DFT results

Compound & Space group & Case & Method & Total energy change on exchanging the positions of two nearby atoms [eV] \\
\hline
Co2RuGa3 & P4/mmm & Co and Ru on each other's sites, charge: 0 & r2SCAN & -0.07 \\
Sb2SiZn & I-42d, No. 122 & paired Sb-on-Si and Si-on-Sb antisites, charge: 0 & r2SCAN+rVV10 & 0.70 \\